Calculated properties

HSE06 predicts that Lu2GeO5 (C2/c, #15) has a calculated band gap of 5.55 eV.

HSE06 gives In2BaAs2 (P2/m, #10) a calculated least direct gap of 0.63 eV.

r2SCAN+rVV10 gives La3ScSe6 (R-3) a lattice thermal conductivity along a at 300 K by the Boltzmann equation in r2SCAN of 2.03 W/(m K), a lattice thermal conductivity along b at 300 K by the Boltzmann equation in r2SCAN of 2.03 W/(m K), a lattice thermal conductivity along c at 300 K by the Boltzmann equation in r2SCAN of 1.45 W/(m K), a free path beyond which half of the heat is carried at 300 K by the Boltzmann equation in r2SCAN of 47.9 nm, a mean lattice thermal conductivity with one isotope of each element at 300 K by the Boltzmann equation in r2SCAN of 1.85 W/(m K) and a share of the heat-carrying phonons' scattering that is by four-phonon collisions at 300 K by the Boltzmann equation in r2SCAN of 6.4 %.

r2SCAN gives Ag2MgGeTe4 (I-4) (temperature: 900, carriers: electrons, doping: 19) a ratio of the best axis's peak power factor with electrons at 900 K by AMSET to the worst axis's at that doping of 2.1, a peak figure of merit with electrons at 900 K for an assumed lattice of 0.77, an electrons' deformation potential of 3.2 eV, an electronic permittivity, as AMSET was given it of 9.8, a static permittivity, as AMSET was given it of 11.8 and a polar phonon's effective energy of 21 meV.

phonons at Γ and the response to a field (r2SCAN+rVV10) gives AlCdSbTe (R3m, #160) (temperature: 600, carriers: electrons, doping: 19) a static permittivity, as AMSET was given it of 11.2 and a polar phonon's effective energy of 23 meV.

Boltzmann transport at a constant relaxation time (r2SCAN's bands fitted to HSE06's, with spin-orbit coupling) predicts that Zn2Ge2AsP3 (C2, #5) (temperature: 300, bands: hse06, doping: 19) has a Seebeck coefficient with 10¹⁹ electrons per cm³ at 300 K from the bands alone of -321 μV/K, a conductivity mass with 10¹⁹ electrons per cm³ at 300 K of 0.39 mₑ, a complexity factor with 10¹⁹ electrons per cm³ at 300 K of 5.5, a peak power factor with electrons at 300 K for 10 fs of 19.3 μW/(cm K²), a peak power factor with electrons at 300 K for 10 fs along the best axis of 20.2 μW/(cm K²) and a ratio of the best axis's peak power factor with electrons at 300 K to the worst axis's at that doping of 1.0.

rev-vdW-DF2 predicts that La2AsI2 (P-3m1, #164) has a net moment of 0.00 μB/atom.

HSEsol predicts that In5As3S3 (Pmm2, #25) has a net moment of 0.00 μB/atom.

r2SCAN predicts that Cu3PS4 (Pmn21, #31) has a density of 4.24 g/cm³, an energy above competing phases of -63 meV/atom and a cohesive energy of 3.72 eV/atom.

r2SCAN predicts that ThRu2Si2 (I4/mmm) has a rise of the highest Raman-active line for 1% of linear compression of 14.3 cm⁻¹.

r2SCAN predicts that TaHf2Si2 (P4/mbm, #127) has a net moment of 0.00 μB/atom.

DD-RSH-CAM with spin-orbit coupling predicts that TaSb3O7 (P-1) has a calculated band gap of 4.00 eV.

r2SCAN predicts that SnAl3La2 (Pmm2, #25) has a bulk modulus of 66 GPa.

r2SCAN+rVV10 gives Pr4TlTe3 (I4/mmm, #139) (remark: 4f levels left out) a calculated band gap of 0.00 eV.

r2SCAN, an upper bound predicts that Zn4MgS5 (Cmc21, #36) has a depth of the polar well of 152.5 meV per atom and a barrier to reversing the polarisation of 152.5 meV per atom.

r2SCAN with independent particles and HSE06's gap gives CaGeO3 wollastonite (P-1, #2) a Abbe number of 50.3, a spread of the onset of absorption between polarisations of 0.14 eV, an electronic permittivity by independent particles of 2.84, a limiting solar efficiency of a film 500 nm thick of 0.0 % and an absorption coefficient at 589 nm of 0.00 per μm.

HSE06 predicts that Rb2CuBr5 (P4/mmm) has a calculated band gap of 0.17 eV.

r2SCAN predicts that In6Ni4Ca (I-42m, #121) has an energy of formation of -0.30 eV/atom.

r2SCAN gives TiTa2Mo (F-43m) a volume of 16.9 Å³/atom.

r2SCAN+rVV10 predicts that Bi2Pb2Ba (R-3m, #166) has a shear modulus of 18 GPa and a Young's modulus of 44 GPa.

HSE06, with r2SCAN's spin-orbit correction gives orthorhombic LaInO3 (Pnma) a calculated band gap in the photodiode of 4.31 eV.

r2SCAN predicts that a (10-1)-oriented Mg2CaF6 surface (C2/m, #12) has an ionization energy of 8.66 eV.

r2SCAN+rVV10 predicts that ScBiSe2 (R-3m, #166) has a spin polarisation of the current, negative for the minority spin of 0.00 %, a root-mean-square Fermi velocity of 10.74 10⁵ m/s, a lowest plasma frequency of any direction of 0.72 eV, a resistivity times mean free path of 31.6 10⁻¹⁶ Ω m², a resistivity times mean free path, along the best axis of 21.3 10⁻¹⁶ Ω m² and a resistivity times mean free path, along the worst axis of 944.2 10⁻¹⁶ Ω m².

r2SCAN predicts that Ta6O (C2/m, #12) has a bulk modulus of 231 GPa.

r2SCAN gives FeCu3S4 (I-42m, #121) a density of 4.41 g/cm³, an energy above competing phases of 5 meV/atom, a cohesive energy of 3.93 eV/atom and a states at Fermi level of 0.47 per eV per atom. When FeCu3S4 (idaite) is measured, the density is 4.2 g/cm³ (specific gravity).

r2SCAN predicts that Ag2GeO3 (P212121, #19) has a bulk modulus of 89 GPa.

r2SCAN+rVV10 gives InCaN (P4/nmm, #129) a shear modulus of 51 GPa and a Young's modulus of 127 GPa.

r2SCAN with independent particles and HSE06's gap predicts that TiSc2O5 (Cmc21, #36) (gap: HSE06, wavelength: 589, thickness: 500) has a spread of the onset of absorption between polarisations of 0.29 eV, an absorption coefficient at 589 nm of 0.00 per μm, a limiting solar efficiency of a film 500 nm thick of 0.0 %, an electronic permittivity by independent particles of 4.04 and a Abbe number of 31.7.

HSE06 predicts that ZnCaF4 (I41/a, #88) has a calculated least direct gap of 7.76 eV.

a thermal average over PBEsol's bands (fitted to HSE06's) predicts that Al5As3Se3 (Pmm2, #25) has an electrons' conductivity mass on HSE06's bands of 0.393 mₑ.

r2SCAN+rVV10 gives SnIrCa (Pnma, #62) a shear modulus of 33 GPa and a Young's modulus of 90 GPa.

HSE06 predicts that RuTiSbO6 (P312, #149) has a calculated least direct gap of 1.83 eV.